Task: estimate the HSE06 ΔSCF on r2SCAN geometries result for F at the O position complexed with an O vacancy in alpha-quartz GeO2 (charge +1, atom: Ge with 3 O at 1.74 to 2.04 Å and 1 Ge at 2.48 Å, part of the defect) (remark: such values missed their lab check).
Answer: Ge 2p core-level shift (CLS) referenced to the ideal bulk crystal 0.98 eV

Q: What does r2SCAN ΔSCF on HSE06 geometries give for a Ge atom (bonded to 2 O at 1.76 to 1.98 Å and 2 Ge at 2.42 to 2.45 Å; 2.4 Å from the defect's centre; 1.0 Å into the Ge from the interface) at interstitial H (charge +1; 1.0 Å into the amorphous GeO2 from the interface) in a stack of GeO2 film on the Ge(001) substrate (remark: atoms' shifts narrowly missed their lab check; one small model of the interface)?
A: The Ge 2p XPS chemical shift from the mean binding energy inside the defect-free germanium is 1.50 eV.

Task: estimate the PBEsol ΔSCF on HSE06 geometries result for a Ge atom (bonded to 2 Si at 2.33 to 2.38 Å, 1 Al at 2.38 Å and 1 Ge at 2.42 Å; bonded to the added Al; 1.8 Å into the Si0.75Ge0.25 from the Si0.75Ge0.25/SiO2 interface at the channel's lower face) at a Si dangling bond (backed by two Ge and one O) with Al in place of the Si (charge 0; 0.7 Å into the Si0.75Ge0.25 from the Si0.75Ge0.25/SiO2 interface at the channel's lower face) in a stack of HfO2/SiO2 on Si0.75Ge0.25(001) strained to Si (remark: atoms' shifts narrowly missed their lab check; one small model of the interface; the alloy is an ordered stand-in).
Answer: defect-induced shift in the Ge 2p binding energy of the same atom -0.17 eV, Ge 2p core-level shift in the initial-state approximation, with respect to the same atom in the absence of the defect -0.11 eV and final-state relaxation contribution to the Ge 2p BE shift vs. the same atom with no defect -0.06 eV

Task: estimate the PBEsol ΔSCF on r2SCAN geometries result for a substitutional In atom complexed with a vacancy in diamond-cubic Ge (at the measured lattice, charge -1, atom: Ge with 3 Ge at 2.46 to 2.49 Å and 1 In at 2.83 Å, 2.2 Å from the defect) (remark: such values missed their lab check; the ground state's spin is unsure; one k-point can split like atoms by about 0.3 eV; less sure, as charge may have moved towards the hole).
Answer: Ge 2p core-level shift (CLS) referenced to the ideal bulk crystal -0.72 eV

Task: estimate the r2SCAN ΔSCF result for Ge at the Y position complexed with Ge at the Y position in cubic Y2O3 (charge -2, on the Y site with 6 O at 2.25 to 2.33 Å and the Y site with 6 O at 2.28 Å, atom: Ge with 3 O at 1.91 to 2.03 Å, part of the defect) (remark: such values missed their lab check).
Answer: Ge 2p binding energy minus that of germanium substituting for yttrium in charge state +1 -2.17 eV, initial-state contribution to the Ge 2p core-level shift relative to substitutional Ge on the Y site in charge state +1 -2.05 eV and core-hole screening contribution to the Ge 2p binding-energy shift with respect to substitutional Ge_Y with charge +1 -0.12 eV

Q: What does PBEsol ΔSCF on HSE06 geometries give for a Ge atom (bonded to 3 Si at 2.40 to 2.66 Å and 1 Ge at 2.45 Å; 2.1 Å from the defect's centre; 6.6 Å into the Si0.5Ge0.5 from the interface) at a Ge vacancy (charge -2; 7.8 Å into the Si0.5Ge0.5 from the interface) in a stack of pseudomorphic Si0.5Ge0.5/Si(001) (remark: atoms' shifts narrowly missed their lab check; one small model of the interface)?
A: The defect-induced shift in the Ge 2p binding energy of the same atom is -0.75 eV, the Ge 2p core-level shift in the initial-state approximation, with respect to the same atom in the absence of the defect is -0.67 eV and the final-state relaxation contribution to the Ge 2p BE shift vs. the same atom with no defect is -0.08 eV.

Q: What does HSE06 ΔSCF give for a Ge atom (bonded to 1 F at 1.76 Å, 2 Si at 2.37 to 2.44 Å and 1 Ge at 2.47 Å; bonded to the added F; 1.5 Å into the Si0.25Ge0.75 from the interface) at a Ge dangling bond (backed by two Si and one Ge) with added F (charge 0; 0.6 Å into the Si0.25Ge0.75 from the interface) in a stack of SiO2 on unstrained Si0.25Ge0.75(001) (remark: atoms' shifts narrowly missed their lab check; one small model of the interface; the alloy is an ordered stand-in)?
A: The Ge 2p XPS peak shift towards higher binding energy from the mean peak position inside defect-free Si0.25Ge0.75 is 0.48 eV.

Task: estimate the r2SCAN ΔSCF result for a C-on-Si antisite defect complexed with Ge at the Si position in 4H-SiC (4H polytype, charge 0, on the Si site with 4 C at 1.89 to 1.90 Å and the Si site with 4 C at 1.88 to 1.89 Å, atom: Ge with 4 C at 1.94 to 2.00 Å, part of the defect) (remark: such values missed their lab check).
Answer: Ge 2p binding energy minus that of germanium substituting for silicon in charge state 0 -0.04 eV, initial-state contribution to the Ge 2p core-level shift relative to substitutional Ge on the Si site in charge state 0 -0.02 eV and core-hole screening contribution to the Ge 2p binding-energy shift with respect to substitutional Ge_Si with charge 0 -0.02 eV

Task: estimate the HSE06 ΔSCF on r2SCAN geometries result for Ge on Al's site next to Hf on Al's site in wurtzite AlN (space group P63mc) (charge -2, atom: Ge with 3 N at 2.01 to 2.14 Å and 1 Hf at 2.47 Å, part of the defect) (remark: such values missed their lab check).
Answer: Ge 2p binding energy minus that of germanium substituting for aluminum in charge state +1 -3.72 eV